r2SCAN+rVV10 run on FeSe2 (Cmce) finished: DOS at EF = 0.62 per eV per atom
r2SCAN meta-GGA run on ordered Hf0.5Zr2.5N2 (C2/m) finished: DOS at EF = 0.48 per eV per atom
r2SCAN meta-GGA run on Ti3SiN (Cmcm) finished: DOS at EF = 0.46 per eV per atom
r2SCAN meta-GGA run on Y3MnC3 (Cmcm) finished: DOS at EF = 0.36 per eV per atom